Computed values

With HSE06, we obtain for F on C's site next to vanadium (V, which isn't a vacancy) on Si's site in 4H-SiC [P63mc] (4H polytype, charge 0, spin 1, on the hexagonal site of Si and the quasi-cubic site of C, about Cs symmetry, nucleus: C with 3 Si at 1.85 to 1.87 Å and 1 V at 2.01 Å, 2.01 Å from the atom with the most spin, mean of 2 alike) an A(¹³C) principal value (smallest in magnitude) of -13.6 MHz, an intermediate-magnitude principal value of the ¹³C hyperfine tensor of -14.6 MHz, a ¹³C hyperfine principal value A_zz (largest in magnitude) of -15.2 MHz and a part of the ¹³C hyperfine constant a_iso due to core-electron spin polarization of 2.49 MHz.

Calculations on an Al–C defect pair (Al_{C}–C_{i}) in C [Fd-3m] (charge -2, spin 1/2, about Cs symmetry, nucleus: C with 4 C at 1.43 to 1.60 Å, 2.25 Å from the atom with the most spin, mean of 2 alike) with HSE06 yield an A(¹³C) principal value (smallest in magnitude) of 31.4 MHz, an intermediate-magnitude principal value of the ¹³C hyperfine tensor of 32.0 MHz, a ¹³C hyperfine principal value A_zz (largest in magnitude) of 41.6 MHz and a part of the ¹³C hyperfine constant a_iso due to core-electron spin polarization of -2.42 MHz.